First-principles data

P on Si's site with added H near the interface of SiO2 on Si0.75Ge0.25(001) strained to Si (3.5 Å from interface 1 on the Si0.75Ge0.25 side) was studied in r²SCAN (remark: one site in one model; the passivant doesn't stay bonded at the defect; not checked against measurements), where its H binding energy (positive if bound) relative to interstitial H 8.3 Å into Si0.75Ge0.25, Fermi level at the Si0.75Ge0.25 VBM equals 0.16 eV, its binding energy (bound if positive) versus interstitial H at a depth of 8.3 Å in Si0.75Ge0.25, Fermi energy at mid-gap of Si0.75Ge0.25 equals 0.65 eV and its ΔEb (positive if bound) with respect to H_i 8.3 Å deep in the Si0.75Ge0.25, EF = E_CBM(Si0.75Ge0.25) equals 0.65 eV.

Within PBEsol, randomly distributed substitutional Ag on Ti sites in orthorhombic TiSi2 (space group No. 70) (36% of Ti sites, equivalent to 11.9 per 100 total lattice sites) is found to have a root mean square deviation (RMSD) of atomic positions from the lattice sites of 0.22 Å and a largest principal strain against the perfect crystal at equal volume, in any cell, uncertain by up to 2 points of 1.8 %.

Y-doped, O-deficient tetragonal ZrO2 (P42/nmc) with Y on 12.5% of cation sites and compensating vacancies on 3.12% of O sites (polar-phase (111) in-plane lattice, ε∥ = 0%, this phase in its lowest-energy epitaxial orientation, single quasirandom Zr28Y4O62 supercell) was studied in PBEsol (remark: the same calculation in r2SCAN+rVV10 missed its lab check; a more distorted form of the stress-free polar phase is lower), where its ΔE relative to the polar Pca2_1 film equals -43.3 meV per formula unit.

Within rev-vdW-DF2//r2SCAN+rVV10, the reaction H2O(g) → O(surface) + H2(g) on initially bare Ta(110), after adsorbing 13.0 O per nm² (0.92 nm² cell) (remark: r2SCAN+rVV10 missed its lab check) is found to have a mean ΔE_rxn from zero up to this coverage of -2.27 eV.

atomic hydrogen incorporated interstitially just below the Al-terminated (100) facet of NiAl (1.5 H atoms/nm², lowest-energy site 2.15–4.3 Å below the surface) was studied in BEEF-vdW on rescaled rev-vdW-DF2 geometries (remark: the same calculation in rev-vdW-DF2 missed its lab check on pure metals), where its ΔE vs. H(ads) equals 1.47 eV.

A surface Si atom (bonded to 3 Si, and to Cl of the adsorbate; 1.6 Å below the adsorbate-free surface's top heavy atom) beside reacted AlMe2Cl (turned into C2H6AlClF (with F from the slab, on Si)) on Si(111) with a full monolayer of F, one bound to each top Si atom (θ = 0.87 nm⁻²) was studied in r2SCAN ΔSCF on r2SCAN+rVV10 geometries (remark: its lab check passed, but had no case like this; an idealized termination; other products may be lower), where its Si 2p3/2 binding energy (referenced to the vacuum level of the adsorbate-free surface, calibrated to one measured line) equals 106.91 eV, its XPS chemical shift of Si 2p3/2 from the substrate component equals 0.92 eV, its Si 2p3/2 core-level shift excluding final-state screening, relative to the same line of the substrate equals 0.70 eV and its Si 2p3/2 core-level shift from the substrate line (final-state part only) equals 0.22 eV.

the reaction Si2H6* → 2 SiH3* on Ni/Si-terminated NiSi(010) (axes b < a < c) was studied in harmonic transition-state theory on r2SCAN+rVV10//rev-vdW-DF2 (remark: the same calculation in rev-vdW-DF2 missed its lab check on barriers), where its common logarithm of the reaction probability per molecule striking the surface from the gas at 300 °C equals 0.0.

The band of the antisymmetric Al-C stretch of CH3 bonded to two Al (mixed with the symmetric Al-C stretch of CH3 bonded to Al; one mode per cell) at the reacting site after the step O-SiMe3* + Al2Me6 → O-Al2Me5* + SiMe4 (earlier: SiMe3(NMe2) binds at O-H and loses NMe2 as HNMe2) on (101) surface of α-cristobalite SiO2 with 4.9 Q³ silanols/nm² (1.6 nm² per periodic cell) was studied in r2SCAN+rVV10 (remark: not checked against measurements; the product may have lower forms), where its IR intensity per cell with the field normal to the surface equals 2.2 km/mol.

A pair made of a C-on-O substitution and a Ti-on-Hf substitution (CO–TiHf) in orthorhombic HfO2 (space group No. 29) (charge -1, spin 1/2, on the O site with 3 Hf at a mean 2.10 Å, about C1 symmetry, nucleus: Ti with 1 C at 1.89 Å and 6 O at 2.07 to 2.38 Å, part of the defect, 1.89 Å from the atom with the most spin) was studied in DD-PBE0 on HSE06 geometries (remark: not checked against measurements; this charge is never the stable one; the electron may be partly the host's own), where its nuclear quadrupole coupling constant CQ of ⁴⁷Ti equals -52.6 MHz.

Within HSE06, interstitial O near the interfaces of HfO2 on an interfacial SiO2 layer on Si(001) (0.6 Å into the Si from interface 1, the upper (001) face of Si against SiO2, bonded to 2 Si at charge 0) (remark: one site in one model; the defect moves or rebonds away from this site) is found to have a total spin moment in charge state 0 of 0.00 Bohr magnetons, a length of the shortest bond formed by the O atom, with Si, charge state 0 of 1.609 Å and a partial charge of the oxygen atom from intrinsic atomic orbitals, charge state 0 of -0.91 e.

Within PBEsol ΔSCF on r2SCAN+rVV10 geometries, a C atom (bonded to 3 H and O; one of 3 alike) of intact adsorbed Si(nPr)(OMe)3 on hydroxylated (-111) surface of monoclinic ZrO2 with 4.5 bridging OH groups per nm² (θ = 0.75 nm⁻²) (remark: not checked against measurements; a bond of the surface opens) is found to have a core-level C 1s binding-energy shift (relative to C bonded to 3 H and O in gaseous Si(nPr)(OMe)3, a mean over 3 such atoms) of -0.52 eV.

An O atom (bonded to 2 In and 1 Zn; 2.93 Å from the defect) at interstitial H (charge -1; as H on metal; nearest metals Zn at 1.6 Å, In at 1.9 Å, Zn at 2.5 Å, Ga at 3.5 Å and Ga at 3.5 Å) in InGaZnO4 in the amorphous phase was studied in r²SCAN (remark: not checked against measurements; a learned potential made the glass; usually not the lowest form at this charge; without the cell's charged background, about 0.2 eV higher per unit of positive charge; with the core hole its sign may differ), where its initial-state ΔBE(O 1s) vs. the O mean in the defect-free film equals -0.48 eV and its initial-state ΔBE(O 1s) vs. the same atom without the defect equals -0.06 eV.